We ran PBE+D3 on Li₅PH₂ (space group P4/mmm, tetragonal) and found that its formation energy from the elements is -0.48 eV per atom.
We ran PET-OMAD-S (machine-learned potential) on AuAg (space group P6̄m2, hexagonal) and found that its atomic volume is 16.8 Å³ per atom.